DFT results

Compound	Symmetry	Case	Method	Remark	Result
single Al adatom on 3% biaxially tensile-strained W(110)	-	-	DFT-PBEsol	the same calculation in r2SCAN+rVV10 missed its lab check on metal adatoms	atomic adsorption energy with respect to the isolated atom (negative means binding) -4.457 eV
HfO2	#137	Ag at the Hf position (Ag_Hf)	DD-RSH-CAM	-	Ag–O nearest-neighbour bond length for charge -4 2.39 Å; displacement of Ag from the lattice site in charge state -4 0.01 Å
O vacancy with added S near the amorphous HfO2/amorphous SiO2 interface	-	at a depth of 1.2 Å in amorphous HfO2 from interface 1	DFT-HSE06	one site in one model; a metastable level; the defect moves or rebonds away from this site; includes a wider rearrangement of the stack; this method missed its lab check	+4/+3 trap level above the valence band edge of amorphous HfO2 3.16 eV
rhombohedral LaAlO3	#167	Fe at the Al position (Fe_Al), ground-state structure at each charge state q	DD-r²SCAN	not checked against measurements	(0/-) defect level above the top of the valence band 4.37 eV
gas-phase conversion of NbF5 to NbBrF4 via protonolysis by HBr with release of HF	-	-	ωB97M-V//ωB97X-D3(BJ)	this method missed its lab check on activation energies; the saddle lies below the separated products	enthalpy barrier at 298 K with respect to the free reactants on the singlet potential energy surface 28.8 kJ mol⁻¹
antiparallel bilayer of boron phosphide in Ab Cb stacking	-	stacking order: bottom → top, anions: uppercase	rev-vdW-DF2 with spin-orbit coupling	not checked against measurements	E_VBM − E_vac (top-side vacuum, k at 0.97 of Γ→K) -5.338 eV; layer 1 contribution to the VBM (layers counted from the bottom) 50 %; layer 2 contribution to the VBM (layers counted from the bottom) 50 %; vacuum-aligned CBM at K (top-side vacuum reference) -4.911 eV; contribution of layer 1 from the bottom to the conduction band minimum 50 %; contribution of layer 2 from the bottom to the conduction band minimum 50 %
antipolar orthorhombic (Pbca) HfO2 with Se on 1.56% of the anion sites	-	unstrained Hf32O63Se supercell	r²SCAN+rVV10	-	average QTAIM atomic charge of Hf 2.72 e; average QTAIM atomic charge of O -1.36 e; average QTAIM atomic charge of Se -1.03 e
S-for-N substitution at a threefold N bonded to three Ga, close to the Al2O3-on-GaN(0001) interface	-	depth 1.3 Å in the GaN, N-polar (000-1) face against Al2O3, interface 2	DFT-r2SCAN	one site in one model; not checked against measurements	passivation reaction energy (negative if exothermic) exchanging atoms with orthorhombic S8 and N2 molecules (Fermi level at mid-gap of GaN) -1.56 eV
Co	#225	[011] step on the (100) surface, stepped (3 -1 1) face without reconstruction, monolayer steps, 3.7 Å terrace width, 10-coordinate Co atom counting bonds up to 2.94 Å	DFT-PBEsol	-	outward relaxation perpendicular to the vicinal surface relative to the bulk-terminated position 0.05 Å; mean signed deviation of bond lengths from their bulk values -0.3 %; occupied d-band center relative to the Fermi level -2.17 eV; magnetic moment on the atom 1.69 Bohr magnetons
α-cristobalite SiO2(101) with 4.9 × 10¹⁴ NH2 cm⁻²	-	etch step (*O)2SiF2 + HF(g) + H2O(g) → (*O)SiF3 + *OH + H2O(g) (HF breaking the Si-O back bond, with H2O as the proton's relay; once the site has reacted with 1 HF), supercell cross-section 1.63 nm²	transition-state theory on r²SCAN+rVV10	this method missed its lab check on barriers; the surface is metastable, as it has a lower form	log10(k/s⁻¹) for barrier crossing from the adsorbed state at 25 °C -7.4; log10(k/s⁻¹) for barrier crossing from the adsorbed state at 250 °C 0.4; log10(k/s⁻¹) for barrier crossing from the adsorbed state at 600 °C 4.6
tetragonal SrTiO3	#140	Pd at the Ti position (Pd_Ti), spin-polarized, total moment 1 μB at charge state -1 and 2 μB at charge state -2	HSE06 + one-dimensional multiphonon theory	the carrier changes its orbital on the way; depends on the cell's size; may include a distortion of the host itself; such values missed their lab check badly, and real capture can be far faster	σ_n(T = 300 K) for direct multiphonon capture of an electron at a defect of charge -1 3.2e-16 cm²; σ_n(T = 150 K) for direct multiphonon capture of an electron at a defect of charge -1 4.7e-16 cm²; σ_n(T = 450 K) for direct multiphonon capture of an electron at a defect of charge -1 2.4e-16 cm²; C_n (300 K, direct multiphonon capture, defect charge q = -1 before capture) 3.7e-09 cm³/s; apparent activation energy for thermally activated electron capture, from σ_n(T) near 300 K, capture at charge -1 -0.02 eV
surface step Al(CH3)3* → Al(CH3)2* + CH3* on Al-terminated θ-CuAl2(001) with a preadsorbed dmap coverage of 2.2 nm⁻²	-	1.83 nm² cell, dmap: 1-dimethylamino-2-propoxide	r²SCAN+rVV10//rev-vdW-DF2	the same calculation in rev-vdW-DF2 missed its lab check on clean surfaces' barriers; the surface itself rearranges; the layer rearranges into a higher form than its reference, and a lower one may exist; getting through the layer probably has a higher barrier	reverse reaction barrier with respect to separately adsorbed products 0.53 eV
ZnO	-	S at the O position adjacent to N at the O position (S_O–N_O), charge +2, spin 1/2, about C1 symmetry, nucleus: S with 1 N at 1.67 Å and 3 Zn at 2.33 to 2.38 Å, part of the defect, 1.67 Å from the atom with the most spin	DFT-HSE06	the isotropic part lacks core polarization	³³S hfcc a_iso 6.54 MHz; anisotropic ³³S hyperfine parameter b (A∥ = a + 2b) 36.6 MHz
amorphous In-Ga-Zn-O (In:Ga:Zn = 2:3:1)	-	O atom (bonded to 1 In, 2 Ga and 1 Zn at 1.94 to 2.24 Å), quenched sample no. 5, free of defects	r²SCAN with semicore states	such values missed their lab check; a learned potential made the glass	NQCC C_Q for ¹⁷O -1.00 MHz
bare rutile TiO2(110)	-	surface Ti atom (bonded to 5 O, and to C of the adsorbate; 0.9 Å below the adsorbate-free surface's top heavy atom) beside the adsorbed product of the step AlMe3 → AlMe2* + Me*, coverage 0.87 per nm²	r²SCAN ΔSCF on r²SCAN+rVV10 geometries	its lab check passed, but had no case like this; its calibration, in a metal, may not carry over; the product may have lower forms; less sure, as electrons probably drifted into a level that the hole pulls down; less sure for a transition metal in a compound	Ti 2p3/2 BE (vs. E_vac of the adsorbate-free surface, one-point calibration to experiment) 463.37 eV
4H-SiC	P63mc	Mg on Si's site next to interstitial C, on the quasi-cubic site of Si, net spin 0 μB at charge +2 and 1 μB at charge +1, in a metastable form at charge +1	r²SCAN + one-dimensional multiphonon theory with HSE06 coupling	the same atoms are lower as another defect; such values missed their lab check badly, and real capture can be far faster	direct nonradiative multiphonon hole capture cross section at T = 300 K, initial charge state +1 3.5e-18 cm²
reaction Pt(CH3)3(Cp)* → Pt(CH3)3* + (Cp)* on Si-terminated PtSi(011) (axes b < a < c) precovered with 5.7 I per nm²	-	cell cross-section 1.58 nm^2	harmonic transition-state theory on r²SCAN+rVV10//rev-vdW-DF2	the same calculation in rev-vdW-DF2 missed its lab check on clean surfaces' barriers; the surface itself rearranges; the layer rearranges into a higher form than its reference, and a lower one may exist; may be too fast, as any rise to the separated fragments isn't counted	log10 k_f(200 °C) in s⁻¹ -1.0; log10 k_f(300 °C) in s⁻¹ 1.2; log10 k_f(400 °C) in s⁻¹ 2.7; log10 γ (reaction probability per gas-phase collision with the surface, no blocking by the layer, 300 °C) -12.7
NbAl3	#139	tI8 D0₂₂, shear loading on (110) toward [1-11], all other stresses relaxed	DFT-PBEsol	-	true shear stress at a shear strain of 21% 14.9 GPa; true shear stress at a shear strain of 24.5% 14.7 GPa; true shear stress at a shear strain of 28% 2.48 GPa
non-crystalline Ga-Zn oxide of metal composition Ga:Zn = 5:1	-	O atom (bonded to 3 Ga; 2.20 Å from the defect) at interstitial H (charge +1; as a hydroxyl; nearest metals Ga at 2.3 Å, Ga at 2.8 Å, Ga at 2.9 Å, Zn at 2.9 Å and Ga at 3.1 Å)	DFT-r2SCAN	not checked against measurements; a learned potential made the glass; without the cell's charged background, about 0.2 eV higher per unit of positive charge; with the core hole its sign may differ	initial-state O 1s core-level shift (CLS) from the mean O binding energy in the defect-free film 0.21 eV; initial-state ΔBE(O 1s) vs. the same atom without the defect 0.05 eV
cyclo[C(CHCH2)CHCHCHCH]/NiAl(100) adsorption system (Al-terminated surface)	-	-	r²SCAN+rVV10//rev-vdW-DF2	the same calculation in rev-vdW-DF2 missed its lab check	E_form using CH4 gas and H2 gas as references 5.84 eV
bare (100)-oriented TiN surface	-	one impact of a neutral 50 eV Ar atom, incident at 55° from the normal, on a line that passes 1.89 Å from N at the top and 1.72 Å from Ti 0.2 Å below the top, slab at 0 K, depths below the host's highest atom, negative above it	r²SCAN molecular dynamics	one trajectory, not a mean	potential energy gain after 146.4 fs 11.40 eV; potential energy gain after 228.9 fs 11.34 eV
Si–N bond cleavage in Si(OH)3-NHSi(OH)3 (a silicon nitride cluster model) by OH⁻ with N(CH3)4⁺ in aqueous solution	-	3 more waters included explicitly, 1 mol dm⁻³ etchant with its components already associated, proceeds associatively	ωB97M-V/SMD//B3LYP-D4	this method missed its lab check	product-complex free energy at 25 °C, referenced to the free reactants -68.3 kJ mol⁻¹
Zr interface diffusion at the Ru(0001) ∥ TiN(111) CSL interface (Ti termination)	-	periodic interface cell with 16:13 surface cells, 13.9° between the lattices, TiN strain 0.3% × 0.3%	DFT-PBEsol	the same calculation in r2SCAN missed its lab check; an idealized interface	Q along [2-1-10] (formation + migration) 4.12 eV; Q along [01-10] (formation + migration) 4.12 eV; activation energy in the easiest direction minus the bulk value -0.90 eV; activation enthalpy of s·δ·D_gb relative to volume diffusion, lowest-energy direction -1.22 eV
Pd substituting for one Al atom at a depth of 2.1 Å in Al/Co-terminated CoAl(110)	-	-	RPBE on rescaled rev-vdW-DF2 geometries	the same calculation in rev-vdW-DF2 missed its lab check on pure metals; magnetic, but relaxed without spin	substitutional energy of Pd at the Al site (μ_Pd and μ_Al from the pure solids) 1.93 eV; ΔE_seg (this site minus the equivalent site at 4.1 Å depth) -0.10 eV